Within EAM (force field), tetragonal FePd (space group P4/mmm) (with the lattice vectors of NiFe) (remark: without LO-TO splitting) is found to have a top optical phonon of 343 cm⁻¹.
tetragonal TiNbSr₂O₆ (space group P4/mmm) (biaxial ε∥ = +3%, (001) plane) was studied in PET-OMAD-S (machine-learned potential), where its energy relative to the unstrained cell equals 25.18 meV/atom and its mean in-plane stress, positive in tension equals 10.18 GPa.
In the lab, unstrained CaS (Fm-3m) shows a band gap of 4.4 eV. rocksalt CaS (space group Fm-3m) (+2.4% (111) biaxial strain, out-of-plane dimension fixed) was studied in GW (G0W0@PBE), where its calculated band gap equals 4.23 eV.
trigonal Ge₂SbInTe₅ (space group P3m1) (biaxial ε∥ = -1.2%, (0001) plane) was studied in r2SCAN, where its density of states within about 0.4 eV of the Fermi level equals 0.247 states/eV per atom.